Simulation summary

B6MgY2 (No. 166) was studied in LDA (remark: doubtful: it includes the strain energy of another functional's geometry), where its energy of mixing from YB2 and MgB2 in the P6/mmm structure equals 33.28 meV/atom.